compound  system  method  remark  result
a-Ga-Zn-O (cation ratio Ga:Zn = 1:2)  O atom (neighbours Ga at 1.97 Å (which has 5 O), Zn at 1.97 Å (4 O), Zn at 1.99 Å (4 O), Zn at 2.08 Å (5 O)), melt-quench model no. 3, without defects, 1 eV smearing, energy calibration from the experimental ZnO peak position  LAK with a full core hole on r²SCAN geometries  such values missed their lab check; a learned potential made the glass  rising-edge energy at 0.25 Mb in the O K-edge absorption spectrum 532.31 eV; O K-edge XAS centroid (528–548 eV) 538.61 eV; energy of the 1st of 2 peaks in the oxygen K-edge X-ray absorption spectrum 535.0 eV; position of the 2nd of 2 oxygen K-edge absorption peaks 544.5 eV
a-Ga-Zn-O (cation ratio Ga:Zn = 2:1)  O atom (neighbours Ga at 1.84 Å (which has 4 O), Ga at 1.87 Å (4 O), Ga at 1.88 Å (4 O)), melt-quench model no. 1, without defects, 1 eV smearing, energy calibration from the experimental ZnO peak position  r²SCAN with a full core hole  such values missed their lab check; a learned potential made the glass  rising-edge energy at 0.25 Mb in the O K-edge absorption spectrum 533.39 eV; O K-edge XAS centroid (528–548 eV) 538.93 eV; energy of the 1st of 3 peaks in the oxygen K-edge X-ray absorption spectrum 535.2 eV; position of the 2nd of 3 oxygen K-edge absorption peaks 538.4 eV; O K-edge absorption peak energy (3rd of 3 peaks) 547.2 eV
In-Ga-Zn oxide (amorphous, 1:4:1 metal atomic ratio)  O atom (neighbours Ga at 1.91 Å (which has 6 O), Zn at 1.99 Å (5 O), In at 2.10 Å (6 O)), melt-quench model no. 4, without defects, 1 eV smearing, energy calibration from the experimental ZnO peak position  r²SCAN with a full core hole  such values missed their lab check; a learned potential made the glass  rising-edge energy at 0.25 Mb in the O K-edge absorption spectrum 531.71 eV; O K-edge XAS centroid (528–548 eV) 538.59 eV; energy of the 1st of 3 peaks in the oxygen K-edge X-ray absorption spectrum 534.1 eV; position of the 2nd of 3 oxygen K-edge absorption peaks 537.7 eV; O K-edge absorption peak energy (3rd of 3 peaks) 540.3 eV
amorphous In-Ga oxide (In:Ga = 2:1)  O atom (neighbours Ga at 1.85 Å (which has 4 O), In at 2.08 Å (5 O), In at 2.31 Å (5 O); 2.19 Å from the defect) at an O vacancy (charge +2; the missing O was bonded to 2 In and 2 Ga; nearest metals In at 2.1 Å, Ga at 2.2 Å, In at 2.2 Å, Ga at 2.5 Å and Ga at 3.7 Å), 1 eV broadening, energy scale calibrated to ZnO's measured peak  r²SCAN with half a core hole  such values missed their lab check; a learned potential made the glass  rising-edge energy at 0.25 Mb in the O K-edge absorption spectrum 530.87 eV; O K-edge XAS centroid (528–548 eV) 538.37 eV; energy of the 1st of 3 peaks in the oxygen K-edge X-ray absorption spectrum 534.4 eV; position of the 2nd of 3 oxygen K-edge absorption peaks 537.9 eV; O K-edge absorption peak energy (3rd of 3 peaks) 543.6 eV
amorphous Ga-Zn oxide (Ga:Zn = 1:1)  O atom (neighbours Ga at 1.83 Å (which has 4 O), Zn at 1.91 Å (4 O), Zn at 1.94 Å (3 O); 3.03 Å from the defect) at an O vacancy (charge 0; the missing O was bonded to 1 Ga and 2 Zn; nearest metals Ga at 1.5 Å, Zn at 1.6 Å, Zn at 1.8 Å, Zn at 2.9 Å and Zn at 3.8 Å), 1 eV broadening, energy scale calibrated to ZnO's measured peak  r²SCAN with a full core hole  such values missed their lab check; a learned potential made the glass  rising-edge energy at 0.25 Mb in the O K-edge absorption spectrum 532.00 eV; O K-edge XAS centroid (528–548 eV) 538.49 eV; energy position E_max of the only O K-edge XAS maximum 535.6 eV
a-In-Ga-O (cation ratio In:Ga = 1:1)  O atom (neighbours In at 2.02 Å (which has 5 O), In at 2.08 Å (6 O), In at 2.09 Å (5 O)), melt-quench model no. 6, without defects, 1 eV smearing, energy calibration from the experimental ZnO peak position  r²SCAN with a full core hole  such values missed their lab check; a learned potential made the glass  rising-edge energy at 0.25 Mb in the O K-edge absorption spectrum 531.55 eV; O K-edge XAS centroid (528–548 eV) 538.31 eV; energy of the 1st of 4 peaks in the oxygen K-edge X-ray absorption spectrum 533.2 eV; position of the 2nd of 4 oxygen K-edge absorption peaks 535.8 eV; O K-edge absorption peak energy (3rd of 4 peaks) 537.8 eV; O K-edge XAS peak position (4th of 4 peaks) 546.6 eV
a-In-Ga-O (cation ratio In:Ga = 1:5)  O atom (neighbours Ga at 1.83 Å (which has 4 O), Ga at 1.84 Å (4 O), In at 2.19 Å (6 O)), melt-quench model no. 6, without defects, 1 eV smearing, energy calibration from the experimental ZnO peak position  r²SCAN with half a core hole  such values missed their lab check; a learned potential made the glass  rising-edge energy at 0.25 Mb in the O K-edge absorption spectrum 532.71 eV; O K-edge XAS centroid (528–548 eV) 539.06 eV; energy of the 1st of 2 peaks in the oxygen K-edge X-ray absorption spectrum 537.7 eV; position of the 2nd of 2 oxygen K-edge absorption peaks 545.1 eV
a-Ga-Zn-O (cation ratio Ga:Zn = 5:1)  O atom (neighbours Ga at 1.80 Å (which has 4 O), Ga at 1.85 Å (5 O), Ga at 1.88 Å (5 O)), melt-quench model no. 4, without defects, 1 eV smearing, energy calibration from the experimental ZnO peak position  LAK with a full core hole on r²SCAN geometries  such values missed their lab check; a learned potential made the glass  rising-edge energy at 0.25 Mb in the O K-edge absorption spectrum 532.96 eV; O K-edge XAS centroid (528–548 eV) 539.57 eV; energy of the 1st of 3 peaks in the oxygen K-edge X-ray absorption spectrum 534.7 eV; position of the 2nd of 3 oxygen K-edge absorption peaks 538.1 eV; O K-edge absorption peak energy (3rd of 3 peaks) 540.9 eV
a-InGaZnO₄ cooled at a rate of 3 × 10¹² K/s  O atom (neighbours Ga at 1.77 Å (which has 3 O), Zn at 1.96 Å (4 O), In at 2.19 Å (5 O); 3.48 Å from the defect) at an O vacancy (charge +2; the missing O was bonded to 1 Ga and 2 Zn; nearest metals Zn at 2.2 Å, Ga at 2.7 Å, Zn at 2.8 Å, Zn at 3.0 Å and Ga at 3.5 Å), 1 eV broadening, energies calibrated against the measured ZnO peak  r²SCAN with half a core hole  such values missed their lab check; a learned potential made the glass; includes a lasting rearrangement of the glass  rising-edge energy at 0.25 Mb in the O K-edge absorption spectrum 531.73 eV; O K-edge XAS centroid (528–548 eV) 538.79 eV; energy of the 1st of 3 peaks in the oxygen K-edge X-ray absorption spectrum 533.1 eV; position of the 2nd of 3 oxygen K-edge absorption peaks 538.7 eV; O K-edge absorption peak energy (3rd of 3 peaks) 545.2 eV
glassy In₂O₃  O atom (neighbours In at 2.13 Å (which has 6 O), In at 2.19 Å (6 O), In at 2.25 Å (6 O), In at 2.28 Å (6 O)), melt-quench model no. 7, without defects, 1 eV smearing, energy calibration from the experimental ZnO peak position  r²SCAN with half a core hole  such values missed their lab check; a learned potential made the glass  rising-edge energy at 0.25 Mb in the O K-edge absorption spectrum 531.23 eV; O K-edge XAS centroid (528–548 eV) 538.32 eV; energy of the 1st of 2 peaks in the oxygen K-edge X-ray absorption spectrum 533.4 eV; position of the 2nd of 2 oxygen K-edge absorption peaks 537.8 eV
amorphous In-Ga-Zn oxide (In:Ga:Zn = 2:1:3)  O atom (neighbours Ga at 1.84 Å (which has 4 O), Zn at 1.90 Å (4 O), Ga at 1.97 Å (5 O)), defect-free, quenched sample 5, 1 eV broadening, energy scale calibrated to ZnO's measured peak  r²SCAN with half a core hole  such values missed their lab check; a learned potential made the glass  rising-edge energy at 0.25 Mb in the O K-edge absorption spectrum 532.39 eV; O K-edge XAS centroid (528–548 eV) 539.22 eV; energy of the 1st of 3 peaks in the oxygen K-edge X-ray absorption spectrum 535.3 eV; position of the 2nd of 3 oxygen K-edge absorption peaks 539.5 eV; O K-edge absorption peak energy (3rd of 3 peaks) 545.9 eV
amorphous In-Ga-Zn oxide (In:Ga:Zn = 3:1:2)  O atom (neighbours In at 2.13 Å (which has 5 O), In at 2.17 Å (5 O), Zn at 2.20 Å (5 O), In at 2.22 Å (5 O)), defect-free, quenched sample 7, 1 eV broadening, energy scale calibrated to ZnO's measured peak  LAK with a full core hole on r²SCAN geometries  such values missed their lab check; a learned potential made the glass  rising-edge energy at 0.25 Mb in the O K-edge absorption spectrum 530.67 eV; O K-edge XAS centroid (528–548 eV) 538.29 eV; energy of the 1st of 3 peaks in the oxygen K-edge X-ray absorption spectrum 532.2 eV; position of the 2nd of 3 oxygen K-edge absorption peaks 537.1 eV; O K-edge absorption peak energy (3rd of 3 peaks) 540.3 eV
amorphous In-Ga-Zn oxide (In:Ga:Zn = 2:3:1)  O atom (neighbours Ga at 1.83 Å (which has 4 O), Ga at 1.86 Å (4 O), Ga at 1.92 Å (5 O)), defect-free, quenched sample 8, 1 eV broadening, energy scale calibrated to ZnO's measured peak  r²SCAN with a full core hole  such values missed their lab check; a learned potential made the glass  rising-edge energy at 0.25 Mb in the O K-edge absorption spectrum 533.09 eV; O K-edge XAS centroid (528–548 eV) 538.99 eV; energy of the 1st of 2 peaks in the oxygen K-edge X-ray absorption spectrum 537.8 eV; position of the 2nd of 2 oxygen K-edge absorption peaks 542.8 eV